Computed values

crystal	symmetry	case	theory	cell volume per atom [Å³/atom]
Zn5S3SeTe	R3m, no. 160	(10-10)-plane biaxial strain: +1.5%	DFT (LDA)	21.3
Na3TiCo2O6	C2/m	-	DFT (r2SCAN)	10.3
AuMgBi	R-3m	-	DFT-PBEsol	24.5
Co4NbTa3Ge4	P-43m, no. 215	uniaxial strain ∥ [110]: +1%	SG4	15.0